DFT results

bare wurtzite ZnO(10-10), surface Zn atom (bonded to 3 O, and to N of the adsorbate; 0.1 Å below the adsorbate-free surface's top heavy atom) beside the adsorbed product of the step SiH(NMe2)3 → SiH(NMe2)2* + NMe2*, coverage 0.75 per nm²
functional: HSE06 ΔSCF on r²SCAN+rVV10 geometries
remark: its lab check passed, but had no case like this; its calibration, in a metal, may not carry over; the product may have lower forms
Zn 2p3/2 binding energy (referenced to the vacuum level of the adsorbate-free surface, calibrated to one measured line): 1027.30 eV

bare zinc-blende ZnS(110), surface Zn atom (bonded to 3 S, and to O of the adsorbate; 0.3 Å below the adsorbate-free surface's top heavy atom; one of 2 alike) beside intact adsorbed MoO2Cl2, adsorption density 0.82 nm⁻²
functional: PBEsol ΔSCF on r²SCAN+rVV10 geometries
remark: its lab check passed, but had no case like this; its calibration, in a metal, may not carry over
Zn 2p3/2 binding energy (referenced to the vacuum level of the adsorbate-free surface, calibrated to one measured line): 1027.08 eV

MgO(111) (hydroxylated, bridging OH: 13.1 nm⁻²), Zn atom (bonded to 2 C, and to O of the surface) of intact adsorbed ZnEt2, adsorption density 1.09 nm⁻²
functional: HSE06 ΔSCF on r²SCAN+rVV10 geometries
remark: its lab check passed, but had no case like this; its calibration, in a metal, may not carry over
Zn 2p3/2 binding energy (referenced to the vacuum level of the adsorbate-free surface, calibrated to one measured line): 1024.71 eV

TiN(111), with a full layer of NH in the places of the next N, Zn atom (in C2H5Zn; bonded to C, and to 3 N of the surface) of the adsorbed product of the step N-H* + ZnEt2 → N-ZnEt* + C2H6, coverage 1.08 per nm²
functional: RPBE ΔSCF on r²SCAN+rVV10 geometries
remark: its lab check passed, but had no case like this; an idealized termination; its calibration, in a metal, may not carry over; the product may have lower forms; the hole is probably overscreened in this small cell
Zn 2p3/2 core-level binding energy (CLBE, Fermi-level reference, aligned to one measured peak): 1021.70 eV